Computed values

Mo(HCl)N adsorbed on Mo/N-terminated β-Mo2N(001)
functional: rev-vdW-DF2
remark: some starts fell apart, so it may be short-lived
shortest bond from adsorbate Mo to surface Mo: 2.43 Å
shortest bond from adsorbate Mo to surface N: 2.65 Å
shortest bond from adsorbate N to surface Mo: 2.10 Å
Mo-Cl bond length within the adsorbate: 2.52 Å
Cl-H bond length within the adsorbate: 1.31 Å
Mo-N bond length within the adsorbate: 1.83 Å

MoCl4 on Cl/Mo(110) at an Cl precoverage of 5.3 atoms/nm², A = 1.12 nm²
functional: rev-vdW-DF2
remark: the layer rearranges into a higher form than its reference, and a lower one may exist; it may split as it lands
shortest bond from adsorbate Mo to surface Mo: 2.30 Å
shortest bond from adsorbate Cl to surface Mo: 2.51 Å
longest Mo-Cl bond length within the adsorbate: 2.45 Å